Computed values

strained cells' stresses (r2SCAN+rVV10) gives CsGaSb3As (Pnma) (temperature: 600, bands: hse06, carriers: electrons, doping: 19) a longitudinal modulus used as AMSET input of 55 GPa.
PBEsol predicts that MoBeO₄ (F4̄3m) has an average volume per atom of 19.7 Å3/atom.
r2SCAN, with independent particles gives ThAu2Sn (P63/mmc) a film extinction coefficient at 193 nm of 2.05, a n_film(193 nm) of 1.55 and a thickness giving an optical density (OD) of 3 at a wavelength of 193 nm of 53 nm.
r2SCAN+rVV10 gives AlCuSi₂N₄ (Pc) a bulk modulus of 232 GPa.
r2SCAN+U gives montroydite (HgO) (Pnma) a magnetic moment per atom of 0.00 μB per atom.
r²SCAN gives LiKO₂ (P6₃/mmc) a calculated bandgap of 2.17 eV.
r2SCAN+rVV10 predicts that NOBF₄ (Pnma) has a ΔHf of -2.06 eV/atom.
r²SCAN predicts that TiNb2Sn (P42/mmc) has a maximum atomic magnetic moment μ_max of 0.72 μ_B, a spontaneous magnetization of 0.20 T, a modulus of the electron spin polarization P(EF) of 12 % and an energy gain of the FM state over the most stable alternative spin configuration of 8 meV per magnetic atom.
r2SCAN+U gives Na₆Fe₃P₄O₁₆ (P1̄) an average volume per atom of 11.3 Å3/atom.
r2SCAN+rVV10 predicts that a MgSrBaP₂(021) slab (Cmc2₁) (remark: may be polar) has a specific surface energy of 0.86 J/m².
r²SCAN gives FeUC₂ (P4/nmm) (NM calculation) a ΔHf of -0.07 eV/atom.
r²SCAN gives Sn₅TiO₃ (P2₁) a ΔHf of -1.29 eV/atom.
r2SCAN+rVV10 predicts that GeBrCl₂ (Pnma) (NM calculation) has a D_calc of 3.64 g cm⁻³, a cohesive energy per atom of 2.72 eV/atom and a N(EF) of 0.458 per eV per atom.
r2SCAN+rVV10 predicts that Mn₂YPbTe₈ (Pmma) has a D_calc of 6.23 g cm⁻³, an energy relative to the most stable decomposition products of 80 meV per atom, a cohesive energy per atom of 3.43 eV/atom and a N(EF) of 0.44 per eV per atom.
r2SCAN+rVV10 gives MgTe (P6₄22) a D_calc of 4.25 g cm⁻³, an energy relative to the most stable decomposition products of 85 meV per atom and a cohesive energy per atom of 3.10 eV/atom. Measurements on MgTe (phase not stated) find a cohesive energy of 2.86 eV per atom (heats of formation). Measurements on MgTe (wurtzite, P63mc) find a density of 3.85 g/cm³.
r²SCAN gives a ZnBe₄SiC₄(110) slab (P4̄m2) a workfunction of 4.62 eV.
r²SCAN predicts that the (001) surface of Pb4Sn2SbAsO13 (C2) has a VBM depth below vacuum of 6.66 eV.
HSE06 gives MgThSbN (P4/nmm) a calculated direct gap Eg^dir of 1.43 eV.
r²SCAN predicts that the (210) surface of CaCuO3 (Pnma) has a specific surface energy of 0.98 J/m².
r²SCAN gives an Ir₂PrSi₂(101) slab (Pnma) a specific surface energy of 1.50 J/m².
r2SCAN+rVV10 predicts that Sn₇BaS₈ (Cm) has a magnetic moment per atom of 0.00 μB per atom.
r²SCAN gives Pd5CuCd3 (I4mm) an average volume per atom of 15.8 Å3/atom.
r²SCAN gives the (100) surface of LiBiS2 (Fd-3m) a VBM depth below vacuum of 5.07 eV.
HSEsol gives AlInTe₂ (P6₃mc) a calculated bandgap of 1.31 eV.